Simulation summary

formula & symmetry & method & result \\
\hline
Ti₃SiO & Cmcm & HISS & near-Fermi-level density of states (DOS, window half-width ≈ 0.2 eV) 0.227 states/eV per atom \\
CaSnC₂O₆ & R3̄ & r²SCAN & 50th-percentile optical transition energy 7.805 eV \\
TaMo₆ & R3̄m & EAM (force field) & lowest optical-branch frequency at the BZ center (negative for an imaginary mode) 138.7 cm⁻¹ \\
Co2PtCu4 & Imm2 & EAM (force field) & bulk modulus B 143 GPa \\